Computed values

We ran at 0 K, r²SCAN on MoBa2O5 [P4mm] and found that its max. clamped EO coefficient rij is 7.01 pm/V, its constant-strain EO figure of merit n³r in the most favorable direction is 54.8 pm/V and its max. n³r^S/ε (ε parallel to the field) is 3.13 pm/V.
When K2NbO3(OH) [P21] is calculated with at 0 K, r²SCAN, the max. clamped EO coefficient rij is 27.72 pm/V, the max. n³r^S/ε (ε parallel to the field) is 3.34 pm/V and the constant-strain EO figure of merit n³r in the most favorable direction is 223.8 pm/V.
We ran at 0 K, r²SCAN on RbIrPbH6 [F-43m] and found that its max. clamped EO coefficient rij is 93.41 pm/V, its constant-strain EO figure of merit n³r in the most favorable direction is 1026.3 pm/V and its max. n³r^S/ε (ε parallel to the field) is 18.53 pm/V.
We ran at 0 K, r²SCAN on Bi3LaO4S2 [Pm] and found that its max. clamped EO coefficient rij is 43.03 pm/V, its constant-strain EO figure of merit n³r in the most favorable direction is 996.0 pm/V and its max. n³r^S/ε (ε parallel to the field) is 7.88 pm/V.
When NaAlBr4 (sodium aluminum bromide) [P212121] is calculated with at 0 K, r²SCAN+rVV10, the max. clamped EO coefficient rij is 0.38 pm/V, the constant-strain EO figure of merit n³r in the most favorable direction is 1.9 pm/V and the max. n³r^S/ε (ε parallel to the field) is 0.31 pm/V.
We ran at 0 K, the Pockels tensor on CdPb3O4 [P63/m] and found that its max. clamped EO coefficient rij is 0.00 pm/V, its max. n³r^S/ε (ε parallel to the field) is 0.00 pm/V and its constant-strain EO figure of merit n³r in the most favorable direction is 0.0 pm/V.
We ran at 0 K, r²SCAN+rVV10 on SrCdSiS4 [Ama2] and found that its max. clamped EO coefficient rij is 2.04 pm/V, its constant-strain EO figure of merit n³r in the most favorable direction is 21.6 pm/V and its max. n³r^S/ε (ε parallel to the field) is 2.41 pm/V.
We ran at 0 K, r²SCAN on RbKTa2O6 [P4/mmm] and found that its max. clamped EO coefficient rij is 81.47 pm/V, its constant-strain EO figure of merit n³r in the most favorable direction is 869.4 pm/V and its max. n³r^S/ε (ε parallel to the field) is 8.87 pm/V.